[r2SCAN+rVV10] PdBr2F (Immm, No. 71): localized surface plasmon resonance quality factor −ε1/ε2 at 1550 nm = 0.00, reflectance at 1550 nm = 22 %, polarization-dependent reflectance difference (1550 nm) = 17 points